At the r2SCAN level, Sr$_2$Au$_8$Bi (C2/m) shows a plasma frequency ω$_p$ of 4.09 eV, a square root of the mean-square Fermi velocity of 6.77 ×10⁵ m/s, a resistivity–mean free path product (ρλ) of 21.8 ×10⁻¹⁶ Ω m², a plasma frequency along the direction where it is lowest of 3.60 eV, a maximum plasma frequency of 4.60 eV and a figure of merit ρλ along the optimal transport axis of 17.5 ×10⁻¹⁶ Ω m².
At the r2SCAN level, Sc$_2$SnS (R-3m) shows a V$_{zz}$(S) of 0.15 ×10²¹ V/m², a quadrupole asymmetry parameter for sulfur of 0.00, a size of the S NMR quadrupolar coupling C$_Q$ of 0.247 MHz and a frequency of the uppermost S NQR line of 0.124 MHz.
According to r²SCAN+U, CaNiO$_3$ (I4/mcm) has a volume per atom of 10.4 Å3/atom.
According to r2SCAN, SrAlGeF (P4/nmm) has an average net Bader charge per Sr atom of 1.60 e, an average net Bader charge per Al atom of 1.72 e, an average net Bader charge per Ge atom of -2.44 e and an average net Bader charge per F atom of -0.87 e.